Relaxed structures from a DFT study of an ordered monolayer of the alcohol C10H5F17O (R-OH → RO* + H*, R = 1H,1H,2H,2H-perfluorodecyl, H* on a surface anion) on bare α-Al2O3(1-102)

They can include metastable forms, forms that only their symmetry keeps from distorting, and reference structures, such as a clean host or a free molecule. Many lattices were held, and may come from another functional. Learned potentials proposed many of the starting structures, and made any amorphous part.

A slab (48 Al, 30 C, 51 F, 15 H and 75 O atoms), relaxed in rev-vdW-DF2 with the first 40 atoms held:
219
Lattice="9.0429 6.7633 0 -8.3691 4.5089 0 0 0 42" pbc="T T F"
O -2.243 2.468 1
O 2.412 2.869 1
O -6.427 4.723 1
O 4.371 4.723 1
O -1.772 5.123 1
O 0.186 6.977 1
O 4.842 7.378 1
O 0.657 9.632 1
Al 1.066 1.7 1.405
Al -3.119 3.955 1.405
Al -0.049 5.21 1.405
Al 3.495 6.209 1.405
Al -4.233 7.464 1.405
Al 6.565 7.464 1.405
Al -0.689 8.464 1.405
Al 2.38 9.718 1.405
O -0.571 0.906 1.92
O -4.756 3.16 1.92
O 0.188 3.405 1.92
O 1.858 5.415 1.92
O -3.996 5.66 1.92
O 6.802 5.66 1.92
O -2.327 7.669 1.92
O 2.618 7.914 1.92
Al -1.3 2.569 2.686
Al 1.979 3.712 2.686
Al -5.485 4.824 2.686
Al 5.314 4.824 2.686
Al -2.206 5.966 2.686
Al 1.129 7.078 2.686
Al 4.408 8.221 2.686
Al 0.223 10.475 2.686
O 1.775 1.754 3.135
O 3.791 3.577 3.135
O -2.41 4.008 3.135
O -0.394 5.831 3.135
O 4.204 6.263 3.135
O 6.22 8.086 3.135
O 0.02 8.517 3.135
O 2.035 10.34 3.135
O -0.707 2.152 4.432
O 1.304 3.976 4.434
O -4.894 4.406 4.424
O -2.88 6.226 4.427
O 7.919 6.232 4.432
O 1.714 6.654 4.434
O 3.729 8.477 4.424
O -2.462 8.917 4.428
Al 1.103 2.059 4.821
Al -3.079 4.305 4.818
Al 0.22 5.432 4.822
Al 3.527 6.564 4.819
Al -3.956 7.686 4.814
Al 6.843 7.698 4.822
Al -0.649 8.815 4.821
Al 2.652 9.934 4.812
O 2.916 2.353 5.546
O -2.953 2.596 5.529
O -1.273 4.602 5.543
O -7.134 4.854 5.532
O 3.662 4.854 5.538
O 5.341 6.856 5.53
O -0.529 7.105 5.545
O 1.153 9.109 5.541
Al -5.334 5.151 6.228
Al 5.462 5.162 6.234
Al 0.409 10.797 6.245
Al -1.147 2.893 6.268
Al 2.164 4.029 6.262
Al -2.01 6.257 6.268
Al 1.278 7.39 6.253
Al 4.61 8.51 6.25
O -1.342 0.977 6.643
O 0.675 2.796 6.63
O -5.516 3.218 6.588
O -3.523 5.049 6.617
O 1.072 5.477 6.647
O 3.087 7.305 6.629
O -3.088 7.735 6.6
O -1.091 9.571 6.623
O -1.803 3.174 7.946
O -6.046 5.406 7.938
O 4.756 5.422 7.946
O 0.593 7.684 7.935
O 5.167 8.123 7.944
O 1.056 10.366 7.939
O 2.78 3.629 7.964
O -1.445 5.847 7.999
Al -6.152 3.427 8.283
Al 4.594 3.476 8.286
Al -2.881 4.594 8.337
Al -0.495 9.125 8.333
Al -2.081 1.336 8.396
Al 1.239 2.391 8.37
Al 0.353 5.72 8.401
Al 3.7 6.943 8.394
O -4.428 3.834 9.11
O -3.647 6.309 9.083
O 7.162 6.321 9.114
O -2.006 8.364 9.083
O 2.916 8.55 9.14
O -0.186 1.5 9.186
O 0.519 4.023 9.153
O 2.213 6.042 9.18
Al -5.222 5.524 9.6
Al 5.569 5.545 9.615
Al 0.628 10.999 9.646
Al 1.312 7.725 9.684
Al 2.331 4.252 9.78
Al -1.823 6.635 9.892
Al 4.799 8.793 10.013
O -2.464 2.048 10.091
O 2.229 2.443 10.082
Al -0.948 3.088 10.059
O -0.041 6.573 10.096
O 4.617 6.945 10.119
O 0.437 9.243 10.113
O -6.634 4.319 10.213
O 4.179 4.296 10.182
O -2.027 4.685 10.161
H 4.585 3.61 10.841
H -6.174 3.646 10.855
H -2.576 4.513 10.957
O -2.669 7.121 11.419
O -4.961 2.846 11.475
O -0.458 3.197 11.721
F 1.859 4.694 11.734
H 1.02 1.825 12.245
H -0.633 8.845 12.19
C 0.241 2.49 12.68
H 6.111 4.909 12.7
C -2.049 7.249 12.686
H -1.237 6.506 12.789
H 2.898 8.548 12.812
C 3.892 9.034 12.756
F 3.15 3.276 12.911
C -1.471 8.665 12.886
H 4.646 8.251 12.953
C 2.119 4.155 13.067
F 3.891 5.725 13.249
H -0.435 1.861 13.295
F -3.008 4.378 13.359
H -5.62 4.252 13.516
F 1.816 6.464 13.504
H -2.796 7.046 13.469
C 0.9 3.498 13.637
C 2.665 5.431 13.785
C -5.114 3.334 13.861
H 0.155 4.267 13.893
F 0.769 10.354 13.876
C -3.724 3.704 14.336
F 7.125 6.683 14.285
C -1.01 8.831 14.313
H 1.231 3.008 14.569
F -0.077 7.862 14.63
C -0.365 10.212 14.65
F -2.995 2.574 14.652
H 3.376 9.727 14.736
F -4.389 5.787 15.233
F -2.081 8.66 15.177
C 2.777 5.308 15.341
F -1.609 5.61 15.448
F 4.78 6.596 15.516
F 3.415 4.136 15.637
C -3.776 4.616 15.609
F 1.504 5.256 15.838
F 2.838 7.641 15.751
F -0.713 1.525 16.017
F -7.088 5.079 15.96
C 3.53 6.494 16.038
C 0.052 10.406 16.151
C -2.43 4.965 16.33
C 0.034 0.507 16.523
F -4.567 3.985 16.536
F 0.955 9.429 16.458
F -1.829 3.799 16.709
F 7.317 5.759 16.945
F -3.386 6.923 17.37
F -0.721 7.276 17.359
C -2.598 5.84 17.633
C 3.659 6.364 17.595
F 5.33 8.082 17.637
F 1.136 2.857 17.686
F 4.502 5.326 17.865
C 0.159 0.711 18.083
F 2.431 6.087 18.117
C -1.248 6.374 18.233
F 3.261 8.637 18.209
C 4.211 7.66 18.294
F -0.376 5.329 18.367
F -5.902 5.725 18.368
C 1.228 1.77 18.51
F -1.054 1.118 18.557
F -3.215 5.059 18.565
F 1.164 10.797 18.668
F 0.8 8.04 19.361
F -2.135 8.211 19.469
C -1.389 7.077 19.633
F 2.894 3.779 19.734
C 4.578 7.453 19.804
F 5.679 6.655 19.888
C 1.064 2.249 19.996
F -3.13 2.674 20.001
F 0.067 3.173 20.055
C -0.019 7.467 20.289
F 3.537 6.84 20.442
F -2.03 6.25 20.507
C 2.358 2.889 20.602
C 4.898 8.768 20.59
F 3.818 9.576 20.661
F 0.726 1.186 20.785
F 0.573 6.332 20.761
F -5.091 6.451 20.882
F -0.462 9.708 21.034
C -0.133 8.477 21.479
F 2.038 3.533 21.745
F 5.268 8.433 21.846
F 1.069 8.55 22.095
F -1.059 8.069 22.375

A slab (48 Al, 30 C, 51 F, 15 H and 75 O atoms), relaxed in rev-vdW-DF2 with the first 40 atoms held:
219
Lattice="10.7983 0 0 4.8583 9.0178 0 0 0 42" pbc="T T F"
O 1.942 0.214 1
O 6.597 0.615 1
O 8.556 2.468 1
O 2.412 2.869 1
O 4.371 4.723 1
O 9.026 5.123 1
O 10.985 6.977 1
O 4.842 7.378 1
Al 8.32 0.701 1.405
Al 1.066 1.7 1.405
Al 4.136 2.955 1.405
Al 7.68 3.955 1.405
Al 10.749 5.21 1.405
Al 3.495 6.209 1.405
Al 6.565 7.464 1.405
Al 10.109 8.464 1.405
O 10.227 0.906 1.92
O 4.373 1.151 1.92
O 6.042 3.16 1.92
O 10.987 3.405 1.92
O 12.656 5.415 1.92
O 6.802 5.66 1.92
O 8.472 7.669 1.92
O 13.416 7.914 1.92
Al 2.884 0.315 2.686
Al 6.163 1.457 2.686
Al 9.498 2.569 2.686
Al 12.777 3.712 2.686
Al 5.314 4.824 2.686
Al 8.592 5.966 2.686
Al 11.927 7.078 2.686
Al 15.206 8.221 2.686
O 7.975 1.323 3.135
O 1.775 1.754 3.135
O 3.79 3.577 3.135
O 8.389 4.008 3.135
O 10.404 5.831 3.135
O 4.204 6.263 3.135
O 6.22 8.086 3.135
O 10.818 8.517 3.135
O 5.487 1.721 4.43
O 10.085 2.15 4.424
O 12.102 3.981 4.425
O 5.902 4.403 4.431
O 7.918 6.227 4.43
O 12.518 6.657 4.436
O 14.531 8.481 4.43
O 8.335 8.913 4.431
Al 8.593 0.926 4.819
Al 11.895 2.054 4.81
Al 4.412 3.184 4.821
Al 7.715 4.314 4.817
Al 11.018 5.437 4.823
Al 3.537 6.561 4.821
Al 6.842 7.684 4.818
Al 10.15 8.81 4.823
O 7.096 0.091 5.533
O 1.234 0.347 5.533
O 2.909 2.356 5.533
O 7.843 2.601 5.532
O 9.523 4.605 5.542
O 3.664 4.854 5.541
O 5.345 6.853 5.532
O 10.272 7.101 5.548
Al 3.036 0.644 6.238
Al 6.348 1.769 6.239
Al 2.173 4.028 6.235
Al 4.594 8.524 6.24
Al 9.627 2.9 6.254
Al 5.468 5.151 6.262
Al 8.786 6.262 6.276
Al 12.089 7.4 6.255
O 4.848 0.549 6.622
O 9.458 0.971 6.622
O 11.452 2.81 6.585
O 5.273 3.227 6.637
O 7.284 5.043 6.624
O 11.882 5.472 6.642
O 13.904 7.297 6.632
O 7.704 7.732 6.628
O 2.352 0.97 7.925
O 6.956 1.367 7.926
O 11.408 7.689 7.927
O 5.223 8.108 7.917
O 9.003 3.166 7.966
O 2.768 3.585 7.957
O 4.813 5.417 7.959
O 9.361 5.829 7.998
Al 5.46 0.115 8.343
Al 12.012 2.387 8.259
Al 7.9 4.604 8.348
Al 8.783 1.268 8.368
Al 4.63 3.53 8.393
Al 11.165 5.746 8.384
Al 3.721 6.864 8.377
Al 7.023 7.938 8.36
O 10.608 1.504 9.099
O 11.364 4.01 9.149
O 13.005 6.066 9.136
O 7.174 6.256 9.141
O 8.809 8.331 9.085
O 13.755 8.566 9.136
O 4.688 1.81 9.157
O 6.418 3.773 9.179
Al 3.108 0.938 9.629
Al 2.433 4.316 9.64
Al 6.617 1.973 9.685
Al 12.137 7.747 9.714
Al 4.855 8.741 9.661
Al 5.572 5.493 9.884
Al 8.997 6.614 9.871
Al 9.858 3.071 9.968
O 6.336 0.212 10.068
O 8.345 2.031 10.123
O 4.141 4.32 10.113
O 10.782 6.544 10.054
O 4.604 6.997 10.081
O 6.59 8.85 10.081
O 2.225 2.47 10.234
O 8.837 4.632 10.193
H 1.394 2.443 10.85
H 8.186 4.471 10.912
O 10.809 2.831 11.516
O 6.412 5.443 11.61
O 8.431 6.912 11.577
H 7.202 6.168 11.722
H 9.748 8.489 11.87
H 10.519 0.832 12.091
F 12.431 7.678 12.059
H 10.616 5.957 12.289
C 9.282 7.659 12.437
C 10.539 1.865 12.516
H 4.751 4.753 12.617
H 4.961 6.524 12.617
C 5.486 5.565 12.721
H 9.551 2.032 12.98
C 10.402 6.756 13.016
H 1.839 1.981 13.066
C 11.704 7.475 13.266
H 8.689 8.099 13.256
C 11.658 1.948 13.573
F 7.453 3.522 13.62
F 12.72 5.394 13.752
F 6.006 8.612 13.837
F 11.536 8.73 13.803
F 13.984 7.21 13.943
H 7.123 6.139 14.019
H 10.075 6.285 13.956
C 6.211 5.522 14.054
H 11.553 2.878 14.155
C 12.73 6.712 14.157
C 0.877 0.775 14.526
C 6.587 4.132 14.513
F 5.47 3.322 14.6
H 5.56 5.964 14.82
F 10.444 0.614 15.124
F 3.143 1.265 15.085
C 1.95 0.901 15.66
F 8.549 4.653 15.739
C 12.48 6.793 15.705
F 7.73 1.811 15.775
F 7.807 7.758 15.759
C 7.279 4.151 15.912
F 3.521 5.284 15.907
F 11.136 6.815 15.964
F 13.026 7.951 16.163
F 12.27 4.519 16.33
F 1.55 1.907 16.493
C 13.111 5.584 16.476
C 7.062 8.626 16.516
C 7.37 2.784 16.66
F 6.584 5.014 16.72
F 5.858 8.044 16.792
F 6.135 2.49 17.166
F 9.657 2.655 17.317
F 4.141 0.498 17.57
C 8.403 2.796 17.842
F 9.013 6.789 17.905
C 7.835 8.868 17.868
F 3.583 3.667 18.035
C 13.35 5.831 18.003
F 3.635 6.649 18.145
F 7.76 0.529 18.26
F 8.332 3.997 18.487
F 12.254 6.455 18.522
F 2.218 0.645 18.676
C 8.169 7.551 18.662
C 2.804 4.493 18.796
C 8.153 1.665 18.904
F 7.002 6.871 18.862
F 10.278 0.604 18.971
F 12.398 3.888 19.012
F 7.152 2.067 19.741
C 9.429 1.335 19.752
F 4.817 5.053 19.942
F 10.005 8.479 19.87
F 10.042 2.504 20.105
F 10.123 5.741 20.105
C 8.851 7.773 20.061
C 3.52 4.702 20.169
F 4.08 2.388 20.463
F 13.685 5.71 20.842
C 9.203 6.447 20.823
F 13.099 8.546 20.765
F 4.946 7.894 20.926
F 8.012 8.498 20.859
F 8.075 5.691 20.968
C 9.131 0.523 21.055
C 3.538 3.449 21.104
F 2.295 3.127 21.518
C 15.246 8.876 21.707
F 0.554 0.782 21.92
F 8.58 1.356 21.982
F 4.294 3.735 22.188
F 10.909 7.418 22.219
C 9.8 6.648 22.256
F 10.134 5.431 22.745
F 14.885 8.338 22.893
F 8.898 7.213 23.086

A slab (48 Al, 30 C, 51 F, 15 H and 75 O atoms), relaxed in rev-vdW-DF2 with the first 40 atoms held:
219
Lattice="9.0429 6.7633 0 -8.3691 4.5089 0 0 0 42" pbc="T T F"
O -2.243 2.468 1
O 2.412 2.869 1
O -6.427 4.723 1
O 4.371 4.723 1
O -1.772 5.123 1
O 0.186 6.977 1
O 4.842 7.378 1
O 0.657 9.632 1
Al 1.066 1.7 1.405
Al -3.119 3.955 1.405
Al -0.049 5.21 1.405
Al 3.495 6.209 1.405
Al -4.233 7.464 1.405
Al 6.565 7.464 1.405
Al -0.689 8.464 1.405
Al 2.38 9.718 1.405
O -0.571 0.906 1.92
O -4.756 3.16 1.92
O 0.188 3.405 1.92
O 1.858 5.415 1.92
O -3.996 5.66 1.92
O 6.802 5.66 1.92
O -2.327 7.669 1.92
O 2.618 7.914 1.92
Al -1.3 2.569 2.686
Al 1.979 3.712 2.686
Al -5.485 4.824 2.686
Al 5.314 4.824 2.686
Al -2.206 5.966 2.686
Al 1.129 7.078 2.686
Al 4.408 8.221 2.686
Al 0.223 10.475 2.686
O 1.775 1.754 3.135
O 3.791 3.577 3.135
O -2.41 4.008 3.135
O -0.394 5.831 3.135
O 4.204 6.263 3.135
O 6.22 8.086 3.135
O 0.02 8.517 3.135
O 2.035 10.34 3.135
O -0.713 2.148 4.425
O 1.307 3.98 4.426
O -4.896 4.406 4.437
O -2.884 6.226 4.433
O 7.918 6.226 4.428
O 1.718 6.66 4.43
O 3.732 8.486 4.431
O -2.467 8.911 4.43
Al 1.101 2.052 4.813
Al -3.081 4.31 4.82
Al 0.225 5.439 4.822
Al 3.529 6.561 4.815
Al -3.954 7.69 4.821
Al 6.839 7.685 4.818
Al -0.655 8.808 4.815
Al 2.653 9.946 4.82
O 2.912 2.351 5.537
O -2.96 2.596 5.531
O -1.275 4.604 5.531
O -7.137 4.854 5.548
O 3.664 4.854 5.542
O 5.34 6.855 5.538
O -0.524 7.104 5.543
O 1.158 9.111 5.539
Al -1.166 2.898 6.242
Al 2.173 4.024 6.238
Al 4.598 8.524 6.244
Al 0.405 10.777 6.239
Al -5.323 5.156 6.256
Al 5.463 5.15 6.263
Al -2.02 6.266 6.26
Al 1.275 7.406 6.266
O -1.343 0.962 6.619
O 0.658 2.81 6.58
O -5.525 3.227 6.636
O -3.514 5.049 6.647
O 1.101 5.482 6.636
O 3.097 7.304 6.611
O -3.098 7.731 6.631
O -1.087 9.551 6.611
O -1.813 3.153 7.926
O -6.029 5.466 7.948
O -1.399 5.858 7.945
O 2.777 3.564 7.958
O 4.81 5.42 7.964
O 0.63 7.686 7.97
O 5.185 8.085 7.96
O 1.013 10.33 7.952
Al 1.193 2.405 8.272
Al 3.702 6.851 8.307
Al -0.494 9.09 8.312
Al -2.015 1.277 8.375
Al -6.219 3.455 8.356
Al 4.624 3.515 8.386
Al -2.856 4.582 8.386
Al 0.427 5.789 8.392
O -0.21 1.537 9.084
O -4.42 3.812 9.125
O 0.585 4.043 9.11
O 2.237 6.051 9.143
O 7.165 6.287 9.123
O -1.96 8.251 9.111
O 2.981 8.541 9.13
O -3.678 6.305 9.184
Al 2.425 4.288 9.646
Al 0.648 11.075 9.635
Al -5.264 5.449 9.666
Al -1.752 6.467 9.705
Al 4.84 8.813 9.674
Al -1.032 3.187 9.991
Al 5.658 5.375 9.952
Al 1.458 7.674 10.014
O -2.489 2.031 10.074
O -6.661 4.32 10.083
O 4.138 4.312 10.114
O -2 4.708 10.101
O -0.021 6.575 10.136
O 4.605 6.937 10.168
O 0.413 9.254 10.208
O 2.193 2.458 10.255
H 3.83 6.834 10.803
H 1.383 2.424 10.908
H -0.416 9.251 10.86
O -0.053 2.803 11.455
O 6.608 5.102 11.471
H 3.876 9.012 11.492
O 2.38 7.525 11.574
H -2.832 7.959 12.199
C 3.203 8.451 12.221
H 0.29 5.277 12.315
H 1.875 10.178 12.332
C -2.131 8.752 12.541
C -0.491 3.276 12.722
H -1.568 3.528 12.682
F -4.819 4.459 12.694
H 3.898 7.918 12.889
H -1.227 8.258 12.93
C 2.498 9.566 13
C 0.319 4.521 13.122
H 1.369 4.237 13.305
H 4.558 5.375 13.362
F 6.203 7.257 13.383
H -0.367 2.487 13.477
C -5.507 3.7 13.65
C 5.539 4.985 13.683
H 1.869 9.132 13.789
F -7.037 5.461 14.015
F -1.487 5.715 14.101
C 6.345 6.162 14.212
F -4.557 2.943 14.297
F 7.699 5.871 14.261
F 0.464 7.405 14.337
C -0.252 5.138 14.373
H 5.361 4.27 14.503
F -4.798 6.694 14.544
C -6.109 4.698 14.679
F 1.947 5.889 14.961
C 0.625 6.242 15.046
F -0.473 4.162 15.325
F -2.071 1.952 15.43
C -5.105 5.668 15.407
F -6.759 3.956 15.629
F 4.6 6.986 15.59
F -3.959 5.006 15.714
C 5.914 6.585 15.655
C 6.752 7.721 16.334
F 1.415 2.23 16.455
F 3.335 4.054 16.55
F 5.984 5.476 16.457
F 0.292 8.851 16.503
C 0.285 6.476 16.56
C -5.697 6.28 16.727
F -1.074 6.502 16.708
F 7.958 7.196 16.714
F 2.202 7.825 16.992
F -3.966 2.434 17.188
C 0.846 7.8 17.174
C 3.516 2.948 17.332
F 0.788 5.418 17.256
F -3.534 7.114 17.305
C 6.072 8.357 17.601
F -1.123 3.113 17.711
F -5.77 5.29 17.663
F 5.523 7.363 18.358
C -1.971 2.404 18.506
F 1.383 10.216 18.536
F 3.21 5.68 18.653
C 0.519 7.995 18.703
C 3.125 3.296 18.816
F -3.051 4.515 18.761
F -0.806 8.303 18.807
F 1.766 3.373 18.897
F 5.09 4.606 19.143
F -1.243 1.519 19.249
C 3.741 4.634 19.345
F 0.753 6.843 19.391
C 1.358 9.137 19.371
C -2.685 3.41 19.477
F 2.635 8.685 19.549
F -4.811 6.798 19.629
F -3.806 2.823 19.987
F -0.52 4.113 20.225
F -2.093 6.251 20.627
F -0.346 10.314 20.558
C -1.785 3.867 20.675
F -6.801 4.769 20.799
C 0.801 9.607 20.756
C 3.509 4.917 20.867
F 3.964 6.161 21.141
F 2.195 4.858 21.178
C -2.281 5.161 21.4
F 0.52 8.513 21.527
F -1.742 2.865 21.598
F 4.182 4.034 21.635
C 1.785 10.516 21.567
F -3.594 5.058 21.712
F 2.836 9.805 22.027
F -1.573 5.32 22.541
F -7.921 4.272 22.625

A slab (36 Al, 20 C, 34 F, 10 H and 56 O atoms), relaxed in rev-vdW-DF2 with the first 30 atoms held:
156
Lattice="12.5537 -6.7633 0 2.4292 4.5089 0 0 0 42" pbc="T T F"
O 10.311 -4.295 1
O 6.126 -2.041 1
O 10.781 -1.64 1
O 1.942 0.214 1
O 6.597 0.615 1
O 2.412 2.869 1
Al 9.435 -2.809 1.405
Al 12.505 -1.554 1.405
Al 5.251 -0.554 1.405
Al 8.32 0.701 1.405
Al 1.066 1.7 1.405
Al 4.136 2.955 1.405
O 11.982 -5.858 1.92
O 7.798 -3.603 1.92
O 12.742 -3.358 1.92
O 3.613 -1.349 1.92
O 8.558 -1.104 1.92
O 4.373 1.151 1.92
Al 11.253 -4.194 2.686
Al 14.532 -3.052 2.686
Al 7.069 -1.94 2.686
Al 10.348 -0.797 2.686
Al 2.884 0.315 2.686
Al 6.163 1.457 2.686
O 10.144 -2.755 3.135
O 12.16 -0.932 3.135
O 5.96 -0.501 3.135
O 7.975 1.322 3.135
O 1.775 1.754 3.135
O 3.791 3.577 3.135
O 11.843 -4.613 4.43
O 13.862 -2.785 4.43
O 7.661 -2.36 4.423
O 9.677 -0.533 4.422
O 3.469 -0.106 4.437
O 5.477 1.716 4.434
Al 13.653 -4.709 4.813
Al 9.47 -2.453 4.813
Al 12.782 -1.323 4.819
Al 5.289 -0.209 4.824
Al 8.591 0.924 4.822
Al 4.411 3.176 4.821
O 9.607 -4.165 5.545
O 11.288 -2.157 5.533
O 5.407 -1.921 5.522
O 7.093 0.088 5.526
O 2.907 2.352 5.546
O 1.232 0.35 5.55
Al 7.221 -1.618 6.241
Al 10.537 -0.493 6.243
Al 2.171 4.025 6.239
Al 11.387 -3.852 6.266
Al 3.045 0.636 6.258
Al 6.351 1.752 6.26
O 11.224 -5.789 6.64
O 13.21 -3.946 6.603
O 7.039 -3.549 6.617
O 9.049 -1.72 6.593
O 2.829 -1.287 6.639
O 4.847 0.53 6.646
O 6.578 -1.363 7.906
O 6.941 1.363 7.938
O 10.75 -3.571 7.98
O 11.162 -0.946 7.957
O 2.345 0.944 7.955
O 2.762 3.566 7.971
Al 13.767 -4.373 8.283
Al 9.621 -2.137 8.304
Al 10.55 -5.489 8.385
Al 6.346 -3.221 8.37
Al 2.177 -1.071 8.378
Al 5.519 0.041 8.38
O 12.349 -5.236 9.094
O 8.2 -2.949 9.144
O 8.973 -0.463 9.092
O 13.111 -2.728 9.18
O 3.945 -0.742 9.153
O 4.672 1.78 9.196
Al 10.781 -0.19 9.633
Al 3.12 0.91 9.673
Al 2.428 4.297 9.666
Al 6.61 1.948 9.765
Al 11.56 -3.622 10.003
Al 7.364 -1.315 9.984
O 6.35 0.173 10.045
O 10.075 -4.715 10.104
O 5.928 -2.484 10.051
O 1.72 -0.181 10.107
O 2.206 2.459 10.239
O 10.564 -2.021 10.274
H 9.8 -2.028 10.937
H 1.383 2.433 10.864
O 12.504 -4.025 11.522
O 8.187 -1.397 11.589
H 12.399 -6.12 11.742
H 8.449 0.663 11.875
F 6.364 2.211 11.865
H 5.935 -0.439 12.209
H 10.154 -5.421 12.319
C 12.308 -5.162 12.334
C 8.103 -0.237 12.419
F 3.936 1.028 12.759
C 6.643 0.003 12.923
C 10.963 -5.279 13.05
H 13.132 -5.218 13.067
F 10.21 -3.023 13.091
C 6.269 1.447 13.099
F 4.557 3.105 13.24
H 8.754 -0.379 13.293
C 4.794 1.793 13.527
H 13.424 -1.664 13.697
C 10.623 -4.071 13.891
F 4.697 -2.405 13.941
H 6.485 -0.481 13.9
F 10.913 -0.526 14.247
F 11.719 -3.617 14.606
F 8.25 -2.372 14.701
F 2.484 2.961 14.789
C 9.488 -4.384 14.921
F 2.223 0.762 14.931
C 4.451 1.58 15.039
F 4.76 0.294 15.39
C 2.934 1.825 15.406
C 8.843 -3.16 15.648
F 5.234 2.43 15.761
F 10.009 -5.242 15.851
F 9.1 0.462 16.052
F 9.835 -2.452 16.269
F 12.906 -5.389 16.651
C 7.742 -3.512 16.713
F 6.982 -1.234 16.695
F 13.403 -3.242 16.93
C 2.661 1.98 16.945
C 13.712 -4.514 17.318
F 3.388 3.032 17.412
C 7.246 -2.271 17.544
F 7.327 1.846 17.512
F 8.229 -4.433 17.59
F 3.073 0.834 17.568
C 5.945 -2.54 18.381
F 8.249 -1.906 18.395
F 11.061 -4.322 18.498
F 5.568 -0.211 18.758
C 13.41 -4.657 18.853
F 8.521 0.801 19.071
F 0.752 0.781 19.155
C 12.085 -3.957 19.303
F 12.211 -2.613 19.277
F 3.187 -1.565 19.258
C 5.593 -1.412 19.409
F 1.876 2.644 19.584
C 4.214 -1.58 20.133
F 6.548 -1.374 20.382
F 11.801 -4.338 20.568
F 6.609 1.773 20.832
F 4.061 -0.547 20.993

A slab (36 Al, 20 C, 34 F, 10 H and 56 O atoms), relaxed in rev-vdW-DF2 with the first 30 atoms held:
156
Lattice="12.5537 -6.7633 0 2.4292 4.5089 0 0 0 42" pbc="T T F"
O 10.311 -4.295 1
O 6.126 -2.041 1
O 10.781 -1.64 1
O 1.942 0.214 1
O 6.597 0.615 1
O 2.412 2.869 1
Al 9.435 -2.809 1.405
Al 12.505 -1.554 1.405
Al 5.251 -0.554 1.405
Al 8.32 0.701 1.405
Al 1.066 1.7 1.405
Al 4.136 2.955 1.405
O 11.982 -5.858 1.92
O 7.798 -3.603 1.92
O 12.742 -3.358 1.92
O 3.613 -1.349 1.92
O 8.558 -1.104 1.92
O 4.373 1.151 1.92
Al 11.253 -4.194 2.686
Al 14.532 -3.052 2.686
Al 7.069 -1.94 2.686
Al 10.348 -0.797 2.686
Al 2.884 0.315 2.686
Al 6.163 1.457 2.686
O 10.144 -2.755 3.135
O 12.16 -0.932 3.135
O 5.96 -0.501 3.135
O 7.975 1.322 3.135
O 1.775 1.754 3.135
O 3.791 3.577 3.135
O 11.842 -4.616 4.439
O 13.85 -2.793 4.438
O 7.66 -2.36 4.423
O 9.68 -0.53 4.425
O 3.473 -0.103 4.427
O 5.487 1.72 4.424
Al 9.466 -2.453 4.811
Al 12.779 -1.33 4.819
Al 5.286 -0.199 4.817
Al 8.595 0.931 4.819
Al 1.107 2.042 4.824
Al 4.411 3.179 4.823
O 9.605 -4.16 5.548
O 11.28 -2.158 5.543
O 5.417 -1.913 5.533
O 7.101 0.095 5.524
O 1.225 0.339 5.536
O 2.906 2.343 5.537
Al 10.536 -0.482 6.234
Al 11.407 -3.867 6.255
Al 7.199 -1.599 6.253
Al 3.048 0.634 6.255
Al 6.354 1.756 6.251
Al 2.164 4.009 6.25
O 11.202 -5.793 6.643
O 7.043 -3.536 6.629
O 9.028 -1.694 6.589
O 2.844 -1.29 6.615
O 4.867 0.531 6.616
O 13.21 -3.973 6.652
O 2.381 0.901 7.938
O 6.99 1.332 7.935
O 2.755 3.617 7.936
O 10.707 -3.561 7.958
O 6.578 -1.328 7.952
O 11.135 -0.951 7.964
Al 9.553 -2.107 8.28
Al 10.532 -5.565 8.372
Al 6.381 -3.209 8.389
Al 2.168 -1.01 8.362
Al 5.48 0.091 8.361
Al 1.296 2.32 8.379
O 8.172 -2.984 9.095
O 3.979 -0.729 9.116
O 4.741 1.789 9.079
O 12.302 -5.242 9.158
O 13.04 -2.727 9.192
O 8.939 -0.466 9.161
Al 10.786 -0.208 9.648
Al 6.62 2.01 9.645
Al 11.458 -3.576 9.678
Al 2.426 4.211 9.705
Al 3.151 0.936 9.816
Al 7.342 -1.274 10.036
O 10.076 -4.686 10.121
O 5.913 -2.446 10.106
O 1.723 -0.218 10.079
O 2.17 2.441 10.068
O 6.331 0.247 10.174
O 10.571 -2.037 10.259
H 9.715 -2.039 10.867
H 5.069 0.435 11.148
O 8.356 -1.69 11.508
O 4.108 0.69 11.469
H 4.329 2.762 11.754
H 7.158 -3.319 12.058
H 1.965 1.71 12.177
C 4.111 1.856 12.349
C 8.035 -2.739 12.415
H 8.898 -3.434 12.486
F 2.378 4.266 12.477
C 2.709 1.932 12.959
H 4.885 1.708 13.114
F 12.595 -3.548 13.158
F 6.062 -0.683 13.185
C 2.385 3.302 13.492
F 5.441 -2.734 13.761
C 7.765 -2.227 13.839
H 2.589 1.202 13.77
C 6.351 -1.729 14.041
F 10.968 -5.552 14.128
H 8.466 -1.411 14.072
C 13.527 -3.403 14.163
F 3.335 3.723 14.4
H 7.933 -3.04 14.565
F 11.017 -1.082 14.757
F 13.423 -4.455 15.032
C 13.192 -2.105 14.954
F 4.341 0.31 14.995
F 11.071 -3.212 15.34
C 11.696 -2.012 15.5
C 6.088 -1.227 15.5
F 3.77 -1.757 15.579
F 6.969 -0.203 15.737
C 4.641 -0.737 15.827
F 14.055 -2.029 16.01
F 6.368 -2.249 16.37
F 9.254 -2.177 16.942
F 2.059 -0.175 16.852
F 3.166 1.751 16.897
C 11.59 -1.608 17.009
F 9.807 -0.034 17.03
F 9.924 -5.007 17.225
C 4.408 -0.245 17.304
C 10.13 -1.28 17.484
C 3.047 0.522 17.484
F 5.415 0.599 17.668
F 12.068 -2.645 17.756
F 4.418 -1.33 18.134
F 13.016 -5.288 18.26
F 7.583 -1.046 18.912
F 1.936 3.017 18.892
C 9.959 -1.316 19.04
C 2.621 0.732 18.979
C 1.457 1.767 19.151
F 9.887 -2.617 19.44
F 8.769 0.747 19.39
F 2.216 -0.466 19.493
F 11.041 -0.726 19.63
C 8.677 -0.588 19.562
F 3.7 1.173 19.69
C 13.367 -4.959 20.577
F 12.503 -3.919 20.629
F 12.686 -6.094 20.838
F 8.54 -0.845 20.882
F 1.762 1.978 21.524
